Calculated properties

FeRh₄Ge₂ (R-3m, no. 166)
functional: DFT (r2SCAN)
(ρλ)_max (worst transport axis): 24.5 ×10⁻¹⁶ Ω m²
degree of spin polarization of the current: 72 %

C₁₁H₁₅N₅S (P-1, no. 2)
functional: r²SCAN+rVV10
distance between the nearest hydrogen and nitrogen atoms: 1.02 Å
distance between the nearest carbon and hydrogen atoms: 1.08 Å
distance between the nearest carbon and nitrogen atoms: 1.18 Å
distance between the nearest carbon and sulfur atoms: 1.81 Å

Ba₂NbOS₃ (Immm, no. 71)
functional: DFT (r2SCAN)
cell volume per atom: 23.3 Å^3/atom

YPd₂B₂C (I4/mmm, no. 139)
functional: DFT (r2SCAN)
ε″ (interband, 0.5 eV): 21
ε″ (interband, 0.75 eV): 20
ε″ (interband, 1 eV): 16
ε″ (interband, 1.25 eV): 12
ε″ (interband, 1.5 eV): 9.1
ε″ (interband, 2 eV): 8.4

Cd₂(AsO₄)F (C2/c, no. 15)
functional: hybrid DFT (HSE06)
calculated E_gap: 3.69 eV

GdSeAt (Pmmn, no. 59)
functional: r²SCAN+rVV10
effective mass of electrons in the layer plane: 3.8 mₑ
electron effective mass mn* (density of states): 7.2 mₑ
effective density of states in the conduction band at room temperature: 4.9e+20 per cm³
separation between the lowest conduction band and the next one of the same spin: 0.00 eV
hole eff. mass: 0.85 mₑ
in-plane effective mass of holes: 0.96 mₑ

C₈H₂₀BNaO₄ (P2₁2₁2, no. 18)
functional: hybrid DFT (HSE06)
calculated min. direct gap: 6.42 eV
calculated Eg (with SOC): 6.39 eV

WFe3 (Immm)
functional: DFT (r2SCAN)
density of electronic states at εF: 0.49 per eV per atom

V4SbTe8 (F-43m)
functional: r²SCAN+rVV10
abs(m_spin) on V (SOC): 2.06 μ_B
abs(m_spin) on Te (SOC): 0.13 μ_B
spin contribution to the total magnetic moment with SOC: 8.08 μB per formula unit

CeB₂O₄F (Pbca, no. 61)
functional: r²SCAN+U
band gap pressure coefficient: -8.7 meV/GPa
calculated V(dE_g/dV): 0.74 eV
calculated V(∂Eg^dir/∂V): 0.67 eV
volume dependence of the magnetic moment, ∂ln m/∂ln V: 0.03
K: 85.2 GPa

YAg₂Zn₁₀ (Fmmm, no. 69)
functional: DFT (r2SCAN)
nearest-neighbour Zn–Zn distance: 2.56 Å
distance between the nearest silver and zinc atoms: 2.64 Å
distance between the nearest yttrium and zinc atoms: 3.14 Å

C₁₉H₂₀INO₃ (P1, no. 1)
functional: r²SCAN+rVV10
bulk modulus: 13 GPa